Simulation summary

RPBE//rev-vdW-DF2 gives the reaction MoO2(acac)2* + O* → MoO2(acac)* + CH3C(O)2CHC(CH3)O* on Mo(111) (acac: acetylacetonate) (remark: the saddle is only one stage's, and another may be higher; the barrier may be too low, as DFT didn't follow the whole path; DFT didn't follow the whole path) an E$_{TS}$ − E$_{IS}$, with the reactants adsorbed separately as the initial state of 0.99 eV.

rev-vdW-DF2 gives the CH$_{3}$C(CH$_{2}$)(CH$_{3}$)NH$_{2}$ + O → CH$_{3}$C(CH)(CH$_{3}$)NH$_{2}$ + OH reaction with all species adsorbed on Ru(0001) (remark: this method missed its lab check) an E$_{TS}$ − E$_{IS}$, with the reactants adsorbed separately as the initial state of 1.36 eV.

rev-vdW-DF2 predicts that the reaction Ni(EtCp)* + O* → Ni(cyclo[C(CHCH3)CHCHCHCH])* + OH* on Ni(111) (remark: this method missed its lab check; the barrier may be too low, as DFT didn't follow the whole path) has an E$_{TS}$ − E$_{IS}$, with the reactants adsorbed separately as the initial state of 0.85 eV.

rev-vdW-DF2 predicts that the reaction TaCl5* + Si* → TaCl4* + SiCl* on Si-terminated TaSi2(10-12) (remark: this method missed its lab check; the barrier may be far too high, as the path may not begin at the reactant's lowest pose) has an E$_{TS}$ − E$_{IS}$, with the reactants adsorbed separately as the initial state of 0.96 eV.

rev-vdW-DF2 predicts that the CH$_{2}$CHCH + O → CHCHCH + OH reaction with all species adsorbed on Rh(211) (remark: this method missed its lab check) has an E$_{TS}$ − E$_{IS}$, with the reactants adsorbed separately as the initial state of 1.12 eV.

RPBE//rev-vdW-DF2 gives the formation of C$_{2}$H$_{6}$* and Al* from Al(C$_{2}$H$_{5}$)* and H* on the Al-terminated RuAl (100) facet (remark: a lower minimum lies just before the saddle) an E$_{TS}$ − E$_{IS}$, with the reactants adsorbed separately as the initial state of 1.27 eV.

RPBE//rev-vdW-DF2 gives the reaction Sc(C2H5)Br2* + H* → ScBr2* + C2H6* on Al/Sc-terminated Al3Sc(111) (remark: the saddle is only one stage's, and another may be higher; DFT didn't follow the whole path) an E$_{TS}$ − E$_{IS}$, with the reactants adsorbed separately as the initial state of 0.65 eV.

r2SCAN+rVV10//rev-vdW-DF2 predicts that the reaction CH3N(CH3)CH2CHN(CH3)CH3* + O* → CH3N(CH3)CHCHN(CH3)CH3* + OH* on Co(0001) (remark: the same calculation in rev-vdW-DF2 missed its lab check) has an E$_{TS}$ − E$_{IS}$, with the reactants adsorbed separately as the initial state of 1.19 eV.

rev-vdW-DF2 predicts that adsorbed BCl + adsorbed H → adsorbed HCl + adsorbed B over Ir(111) (remark: this method missed its lab check; only an estimate, as no saddle converged) has an E$_{TS}$ − E$_{IS}$, with the reactants adsorbed separately as the initial state of 1.90 eV.

optB88-vdW//rev-vdW-DF2 gives Ti(N(CH$_{3}$)$_{2}$)2Cl$_{2}$* + Al(CH$_{3}$)$_{2}$Cl* → Ti(N(CH$_{3}$)$_{2}$)2Cl* + Al(CH$_{3}$)$_{2}$Cl$_{2}$* on the Al-terminated γ-TiAl(110) surface (remark: the same calculation in rev-vdW-DF2 missed its lab check; close to its periodic image, so may depend on the cell's size; further bonds break past the saddle) an E$_{TS}$ − E$_{IS}$, with the reactants adsorbed separately as the initial state of 0.86 eV.

r2SCAN+rVV10//rev-vdW-DF2 gives WCl$_{5}$* + AlH$_{2}$* → WCl$_{4}$* + AlH$_{2}$Cl* on W(110) (remark: the same calculation in rev-vdW-DF2 missed its lab check; the barrier may be far too high, as the path may not begin at the reactant's lowest pose; only an estimate, as no saddle converged) an E$_{TS}$ − E$_{IS}$, with the reactants adsorbed separately as the initial state of 0.63 eV.

r2SCAN+rVV10//rev-vdW-DF2 gives H$_{2}$* + Cl* → HCl* + H* on an Si-terminated tetragonal-phase WSi$_{2}$(112) slab (remark: the same calculation in rev-vdW-DF2 missed its lab check) an E$_{TS}$ − E$_{IS}$, with the reactants adsorbed separately as the initial state of 1.19 eV.